Calculated properties

[r2SCAN meta-GGA] NpNi2Ge2 (I4/mmm): sizes of spin moments (with spin-orbit coupling, Np) = 3.48 μB
[r2SCAN meta-GGA] Ta3Mo2Cr (Cmmm): sizes of spin moments (with spin-orbit coupling, Cr) = 1.64 μB
[r2SCAN+rVV10] RbGdAgTe3 (Cmcm): sizes of spin moments (with spin-orbit coupling, Gd) = 7.01 μB, net spin moment (with spin-orbit coupling) = 6.79 μB per formula unit
[r2SCAN meta-GGA] Li4PaSe4 (C2/m): sizes of spin moments (with spin-orbit coupling, Pa) = 0.89 μB
[r2SCAN+rVV10] Rb2U3SnS8 (R3m): sizes of spin moments (with spin-orbit coupling, U) = 1.76 μB, net spin moment (with spin-orbit coupling) = 5.66 μB per formula unit
[r2SCAN meta-GGA] BaNiPu2N4 (Cmcm): sizes of spin moments (with spin-orbit coupling, Ni) = 0.95 μB, sizes of spin moments (with spin-orbit coupling, Pu) = 3.28 μB, sizes of spin moments (with spin-orbit coupling, N) = 0.26 μB, net spin moment (with spin-orbit coupling) = 5.71 μB per formula unit
[r2SCAN+rVV10] CsK2PuCl5 (Immm): sizes of spin moments (with spin-orbit coupling, Pu) = 5.10 μB, net spin moment (with spin-orbit coupling) = 5.85 μB per formula unit
[r2SCAN meta-GGA] Ba2La3Cu2CmO10 (Amm2): sizes of spin moments (with spin-orbit coupling, Cu) = 0.60 μB, sizes of spin moments (with spin-orbit coupling, Cm) = 6.15 μB, net spin moment (with spin-orbit coupling) = 4.84 μB per formula unit
[r2SCAN meta-GGA] Ce2ThN3 (P-3m1): sizes of spin moments (with spin-orbit coupling, Ce) = 0.66 μB, net spin moment (with spin-orbit coupling) = 1.57 μB per formula unit
[r2SCAN meta-GGA] V2Te3 (P21/m): sizes of spin moments (with spin-orbit coupling, V) = 2.03 μB
[r2SCAN meta-GGA] Na3Y2PuO6 (C2/m): sizes of spin moments (with spin-orbit coupling, Pu) = 4.19 μB
[r2SCAN+U] RbPu(CO3)2 (C2/c): sizes of spin moments (with spin-orbit coupling, Pu) = 4.31 μB